We ran r²SCAN+rVV10 shifted to the HSE06 gap on C$_{10}$H$_8$Cl$_2$O$_3$ (Cc) and found that its refractive index at 589 nm (along b) is 1.58, its refractive index at 589 nm (at 49° from c) is 1.84 and its refractive index at 589 nm (at 31° from a) is 2.14.

We ran r²SCAN on Ni4BiSb12 (Im-3) and found that its states at Fermi level with spin-orbit coupling is 0.57 per eV per atom.

We ran r²SCAN on Zr$_3$NiAl$_3$Ge$_2$ (P$\bar{6}$2m) and found that its quadrupole coupling size (Ni) is 12.0 MHz, its highest NQR line (Ni) is 6.01 MHz, its field gradient Vzz (Al) is -1.64 ×10²¹ V/m², its field gradient's asymmetry (Al) is 0.70, its quadrupole coupling size (Al) is 5.80 MHz and its highest NQR line (Al) is 1.61 MHz.

We ran r²SCAN on Sc2CoIn (P4/mmm) and found that its states at the Fermi level per eV per atom of its element (Sc 3d) is 0.47, its states at the Fermi level per eV per atom of its element (Co 3d) is 0.30, its states at the Fermi level per eV per atom of its element (In 5s) is 0.027 and its states at the Fermi level per eV per atom of its element (In 5p) is 0.27.

We ran r²SCAN+U shifted to the HSE06 gap on CeIn$_2$GaI$_6$ (R3) and found that its onset of direct absorption at 1 per μm is 3.43 eV, its computed onset above band gap is 0.43 eV, its onset of direct absorption at 10 per μm is 4.38 eV, its direct absorption at 589 nm is 0.00 per μm and its efficiency of an ideal solar cell 0.5 μm thick by direct absorption is 1.5 %.

We ran r²SCAN+rVV10 on Tl$_4$BiCl$_7$ (C2/m) and found that its hole density of states mass is 2.5 m_e, its effective density of valence states at 300 K is 9.9e+19 per cm³ and its distance to the next valence band is 0.31 eV.

We ran r²SCAN on BaZnIn$_3$ (I4mm) and found that its plasma frequency is 4.94 eV, its rms Fermi velocity is 8.50 ×10⁵ m/s, its resistivity times mean free path is 17.9 ×10⁻¹⁶ Ω m², its lowest plasma frequency is 3.97 eV, its highest plasma frequency is 5.35 eV and its resistivity times mean free path along best axis is 15.7 ×10⁻¹⁶ Ω m².

When Li$_6$NBr$_3$ (Ibca) is calculated with HSE06, the computed least direct gap is 3.49 eV and the computed band gap with spin-orbit coupling is 3.48 eV.

We ran r²SCAN on HfNbN (P4/nmm) and found that its mean Bader charge (Hf) is 1.90 e, its mean Bader charge (Nb) is 0.04 e and its mean Bader charge (N) is -1.94 e.

When Rh$_3$Te$_2$ (Ibam) is calculated with r²SCAN, the permittivity at 633 nm (ε1) is 2.6 and the permittivity at 633 nm (ε2) is 23.

When Ag3Te2Se (Immm) is calculated with r²SCAN, the resistivity times mean free path along worst axis is 12.1 ×10⁻¹⁶ Ω m².

We ran r²SCAN+rVV10 on Ta$_4$Ni$_3$Te$_{16}$ (C2/m) and found that its volume is 26.5 Å³ per atom.

When Ca$_7$Pt$_2$Au$_2$ (Imm2) is calculated with r²SCAN, the elastic constant (C11) is 66.6 GPa, the elastic constant (C12) is 39.2 GPa, the elastic constant (C13) is 39.7 GPa, the elastic constant (C22) is 59.8 GPa, the elastic constant (C23) is 28.5 GPa and the elastic constant (C33) is 64.7 GPa.

We ran r²SCAN+rVV10 on Na$_3$Ba$_2$EuBiSb$_2$ (Amm2) and found that its mean Bader charge (Na) is 0.77 e, its mean Bader charge (Ba) is 1.23 e, its mean Bader charge (Eu) is 1.27 e, its mean Bader charge (Bi) is -2.06 e and its mean Bader charge (Sb) is -1.99 e.

We ran r²SCAN+U on HgCrNpO$_6$ (C2/c) and found that its formation energy is -2.00 eV per atom.

We ran r²SCAN on HfTi2Au6 (C2/m) and found that its net magnetic moment is 0.00 μB per atom.

When YNi$_4$Ga$_6$ (P$\bar{6}$m2) is calculated with r²SCAN, the states at the Fermi level per eV per atom of its element (Y 4d) is 0.66, the states at the Fermi level per eV per atom of its element (Ni 3d) is 0.55, the states at the Fermi level per eV per atom of its element (Ga 4s) is 0.058 and the states at the Fermi level per eV per atom of its element (Ga 4p) is 0.25.

We ran r²SCAN on Mg$_8$PdIn$_2$ (I4/mmm) and found that its nearest neighbours (Mg–Pd) is 2.71 Å, its nearest neighbours (Mg–Mg) is 2.89 Å and its nearest neighbours (Mg–In) is 3.06 Å.

When CsFePaO$_5$ (C2/c) is calculated with r²SCAN+U, the field gradient Vzz (Cs) is 13.9 ×10²¹ V/m², the field gradient's asymmetry (Cs) is 0.97, the quadrupole coupling size (Cs) is 1.15 MHz, the highest NQR line (Cs) is 0.221 MHz, the field gradient Vzz (Fe) is 4.71 ×10²¹ V/m² and the field gradient's asymmetry (Fe) is 0.03.

When Hf$_2$Ti$_4$In$_2$N (I4/mmm) is calculated with r²SCAN, the elastic constant (C11) is 201 GPa, the elastic constant (C12) is 57.9 GPa, the elastic constant (C13) is 108 GPa, the elastic constant (C33) is 156 GPa, the elastic constant (C44) is 84.3 GPa and the elastic constant (C66) is 56.3 GPa.

When Cs3GaBi2 (Ibam) is calculated with r²SCAN+rVV10, the nearest neighbours (Ga–Bi) is 2.85 Å, the nearest neighbours (Cs–Bi) is 3.72 Å and the nearest neighbours (Cs–Cs) is 3.80 Å.

We ran r²SCAN shifted to the HSE06 gap on Cd$_4$B$_6$O$_{13}$ (I$\bar{4}$3m) and found that its refractive index at long wavelengths is 1.76, its electronic permittivity is 3.08, its refractive index at 589 nm is 1.78, its Abbe number is 45, its onset of direct absorption at 1 per μm is 4.73 eV and its computed onset above band gap is 0.53 eV.

When CuMg$_6$MnO$_8$ (P4/mmm) is calculated with r²SCAN+U, the volume is 9.5 Å³ per atom.

We ran r²SCAN+rVV10 on Ba4Sb2SiSe11 (Cmc21) and found that its formation energy is -1.32 eV per atom.